First-principles data

formula & space group & case & method & energy of formation [eV] \\
\hline
cubic antiperovskite InMn$_{3}$N & - & neutral nitrogen monovacancy, nitrogen-rich environment & r2SCAN & 1.61 \\
In$_{4}$SbS$_{3}$ & I4/mmm & neutral indium monovacancy, indium-rich environment & r2SCAN+rVV10 & 0.09 \\
CsAuTe & Pmma & neutral Au vacancy, Au-rich & r2SCAN+rVV10 & 0.89 \\
W$_{3}$TeO$_{12}$ & P1 & neutral tellurium monovacancy, tellurium-rich environment & r2SCAN+rVV10 & 8.80 \\
NiTaCs$_{2}$Te$_{4}$ & C2/c & neutral tantalum monovacancy, tantalum-rich environment & r2SCAN+rVV10 & 2.22 \\
ScY$_{3}$O$_{6}$ & Ia$\bar{3}$ & neutral scandium monovacancy, scandium-rich environment & r2SCAN & 14.10 \\
AlNbO4 & I41md & neutral O vacancy, O-rich & HSE06 & 6.00 \\
Re$_{2}$TaTi & Fm$\bar{3}$m & neutral rhenium monovacancy, rhenium-rich environment & r2SCAN & 3.45 \\
AlZnAsSe & R3m & neutral selenium monovacancy, selenium-rich environment & r2SCAN+rVV10 & 4.11 \\
Na2TiGeO5 & P4/nmm & neutral O vacancy, O-rich & r2SCAN & 4.17 \\
BaPb3O4 & P-62c & neutral O vacancy, O-rich & r2SCAN+rVV10 & 3.62 \\
Ta$_{3}$YN$_{6}$ & P2$_{1}$/m & neutral nitrogen monovacancy, nitrogen-rich environment & r2SCAN & 0.24 \\
SnTi$_{3}$N$_{2}$ & P6$_{3}$/mmc & neutral nitrogen monovacancy, nitrogen-rich environment & r2SCAN & 3.25 \\
MgNa$_{2}$GeO$_{4}$ & Pc & neutral magnesium monovacancy, magnesium-rich environment & r2SCAN & 9.73 \\
Pt$_{7}$Ru & Fm$\bar{3}$m & neutral platinum monovacancy, platinum-rich environment & LDA & 0.53 \\
Ni$_{9}$LiO$_{10}$ & P$\bar{1}$ & neutral oxygen monovacancy, oxygen-rich environment & r2SCAN & 2.70 \\
AlCuOS & P2$_{1}$/c & neutral copper monovacancy, copper-rich environment & r2SCAN & 0.13 \\
Ir$_{2}$Y$_{5}$O$_{12}$ & C2/m & neutral oxygen monovacancy, oxygen-rich environment & r2SCAN & 2.95 \\
Ga$_{2}$Ca$_{3}$P$_{4}$ & C2/c & neutral gallium monovacancy, gallium-rich environment & r2SCAN & 3.08 \\
HfZrC2 & R-3m & neutral C vacancy, C-rich & r2SCAN & 1.41 \\
pyrochlore yttrium pyrogermanate & - & neutral oxygen monovacancy, oxygen-rich environment & r2SCAN & 5.45 \\
Ru$_{15}$Sr$_{16}$O$_{48}$ & P$\bar{1}$ & neutral oxygen monovacancy, oxygen-rich environment & r2SCAN & 2.31 \\
CuY$_{4}$Te & Pnma & neutral copper monovacancy, copper-rich environment & r2SCAN+rVV10 & 1.10 \\
KLi$_{3}$FeC$_{6}$O$_{12}$ & R$\bar{3}$c & neutral iron monovacancy, iron-rich environment & r2SCAN+U & 3.93 \\
AgHgS & C2/m & neutral Ag vacancy, Ag-rich & r2SCAN & 1.24 \\
Dy2Se3 & Fddd & neutral Se vacancy, Se-rich & r2SCAN & 4.52 \\
MgAg$_{2}$GeTe$_{4}$ & I$\bar{4}$ & neutral silver monovacancy, silver-rich environment & r2SCAN+rVV10 & 0.44 \\
pre-perovskite lead titanium oxide & I4/m & neutral oxygen monovacancy, oxygen-rich environment & r2SCAN & 4.65 \\
VBi$_{25}$O$_{40}$ & C2 & neutral bismuth monovacancy, bismuth-rich environment & r2SCAN & 3.39 \\
HfPt$_{2}$Si & Cmcm & neutral hafnium monovacancy, hafnium-rich environment & PBEsol & 3.05 \\
MgAg$_{2}$SiO$_{4}$ & Pc & neutral oxygen monovacancy, oxygen-rich environment & HSE06 & 4.23 \\
Tb$_{4}$Sb$_{3}$Te & Pm$\bar{3}$m & neutral tellurium monovacancy, tellurium-rich environment & r2SCAN+rVV10 & 4.48 \\